At the HSE06 level, RbBaPS4(101) surface in Pnma (outermost layer Rb, subsurface 2 S, from the bulk band edges) shows an IP of 5.37 eV.
According to r²SCAN+U, the (110) surface of VSiO3 in C2/c (ending in O over V, from the bulk band edges) has an IP of 4.31 eV.
At the HSE06 level, CuBC4N4(110) surface in P-43m (outermost layer N, subsurface C, from the bulk band edges) shows an IP of 8.28 eV.
At the HSE06 level, C14H18Cu2N2O14(010) surface in P-1 (outermost layer H (out of HO), subsurface CH (out of CuCHO), 2 H, C, HO2N, 2 H, ON (out of HO2N), C, half a plane of H and CuCHO, from the bulk band edges) shows an IP of 6.67 eV.
According to r²SCAN+rVV10, ordered Mg0.25Cd0.75S(110) surface in P-43m (outermost layer Cd2S2, subsurface MgCdS2, from the bulk band edges) has an IP of 6.59 eV.
According to HSE06, the (111) surface of Y2FeCrO6 in P21/c (ending in O over 3 O, from the bulk band edges) has an IP of 6.68 eV.
According to HSE06, the (001) surface of BiAs3S6 in P21/m (ending in S over As, S and As, from the bulk band edges) has an IP of 5.69 eV.
At the r2SCAN level, the (001) surface of Bi2P4O13 in C2/c (ending in BiO over 2 O, from the bulk band edges) shows an IP of 7.00 eV.
At the HSE06 level, a (010)-oriented surface of iron molybdenum oxide FeMoO4 in P2/c (outermost layer 2 O, subsurface Mo, from the bulk band edges) shows an IP of 7.06 eV.
According to HSE06, the (100) surface of ZnBe3Se4 in P-43m (ending in half a plane of Be over 2 Se, from the bulk band edges) has an IP of 6.11 eV.
According to HSE06, the (001) surface of Gd2Si2O7 in P-1 (ending in O over O and O, from the bulk band edges) has an IP of 7.94 eV.
According to HSE06, RbFeP2O7(110) surface in P2_1/c (outermost layer O, subsurface half a plane of Rb2O2 and Rb, from the bulk band edges) has an IP of 7.81 eV.
At the r2SCAN level, double perovskite Sr2TmSbO6(010) surface (outermost layer O, subsurface O and SrO, from the bulk band edges) (remark: 4f levels left out) shows an IP of 6.71 eV.
According to r²SCAN+rVV10, the (001) surface of Zn2Sn2As3P in C2 (ending in half a plane of As over Zn, from the bulk band edges) has an IP of 4.80 eV.
At the HSE06 level, the (11-20) surface of CdAlSbS in R3m (ending in CdAlSbS over CdAlSbS, from the bulk band edges) shows an IP of 5.28 eV.
According to r2SCAN, the (-111) surface of HfTiO4 in P-1 (ending in O over O and O, from the bulk band edges) has an IP of 7.79 eV.